| Crystal | Symmetry | Functional | Remark | Result |
|---|---|---|---|---|
| CdSbAs(211) | #24 | DFT (r2SCAN) | perhaps lowered by a distortion | surface energy 0.45 J/m² |
| Zr3TiO4S4 | R3 | MPB, on r2SCAN with the gap of HSE06 | - | least pitch of two waveguides at 532 nm 499 nm |